Computed values

Crystal	Symmetry	System	Method	Result
Hf6FeBi2	P-62m	-	DFT (r2SCAN)	magnitude of the Fe spin magnetic moment with spin-orbit coupling 1.74 Bohr magnetons
MnNi4Ir	Cmmm	-	DFT (r2SCAN)	ε2^inter(3 eV) 16; ε2^inter(5 eV) 6.0
AlH3	#167	-	DFT (r2SCAN)	hole eff. mass (ab plane) 3.1 m0; hole effective mass along the c axis 1.6 m0
Ca5Mg3Cl16	#8	-	r2SCAN+rVV10	mean Bader effective charge QB of Ca 1.59 e; mean Bader effective charge QB of Mg 1.74 e; mean Bader effective charge QB of Cl -0.82 e
antiperovskite Fe3RhN	-	-	DFT (r2SCAN)	ε2^inter(3 eV) 15; ε2^inter(5 eV) 7.9
Sr7CaMn3Ti5O24	#8	-	r2SCAN+U	average volume of strontium atoms by Bader partitioning 15.1 Å³; average volume of calcium atoms by Bader partitioning 11.9 Å³; average volume of manganese atoms by Bader partitioning 6.6 Å³; average volume of titanium atoms by Bader partitioning 6.6 Å³; average volume of oxygen atoms by Bader partitioning 12.1 Å³
LiTmSiO4	#62	-	DFT (r2SCAN)	Pugh ratio (K/G) 1.78; longitudinal sound velocity vL 5.61 km s⁻¹; transverse elastic wave velocity vt 3.18 km s⁻¹; vm 3.54 km s⁻¹; characteristic Debye temperature Θ 465 K; minimum lattice thermal conductivity κ_min 1.3 W/m-K
AgPb2TeO6	R3	-	DFT (r2SCAN)	(ρλ)_max (worst transport axis) 787 ×10⁻¹⁶ Ω m²; spin polarization P of the electric current -62 %
Ba4LaSe5	#139	-	r2SCAN+rVV10	ε2^inter(0.5 eV) 8.4; ε2^inter(0.75 eV) 1.3; ε2^inter(1 eV) 1.2; ε2^inter(1.25 eV) 2.1; ε2^inter(1.5 eV) 0.83; ε2^inter(2 eV) 0.37
Ag2NiPdF6	#2	-	r2SCAN+U	log-log slope of magnetic moment versus volume -0.04; bulk modulus of elasticity 51.4 GPa
BaLaNiRuO6	#82	-	r2SCAN+U	computed bandgap 1.38 eV
Sc8CoCu2	P-1	-	DFT (r2SCAN)	computed bandgap 0.00 eV
Mg4Ga2Al5	P2/m	-	DFT (r2SCAN)	width of the hyperbolic region 0.00 eV; mean interband ε″ (800–2500 nm) 81
LaNi2SnAs	#129	119Sn Mössbauer spectroscopy	DFT (r2SCAN)	chemical isomer shift of tin relative to SnO2 or CaSnO3 1.71 mm/s; quadrupole splitting (QS) at the Sn site -0.29 mm/s; Vzz(Sn) 3.49 ×10²¹ V/m²; Sn-site field-gradient asymmetry parameter 0.00
Li2PbPaCl8	#2	-	r2SCAN+rVV10	electron density-of-states effective mass 11 m0; effective DOS Nc (T = 300 K) 9.4e+20 cm⁻³; spacing of the two lowest conduction bands in the spin channel of the CBM 0.07 eV; energy of the opposite-spin conduction band minimum above the CBM 0.32 eV; hole density-of-states effective mass 20 m0; effective density of states for holes at T = 300 K 2.3e+21 cm⁻³
ZrFe5	P6/mmm	-	DFT (r2SCAN)	stiffness coefficient c11 261 GPa; stiffness coefficient c12 91.3 GPa; stiffness coefficient c13 87.2 GPa; stiffness coefficient c33 315 GPa; stiffness coefficient c44 76.6 GPa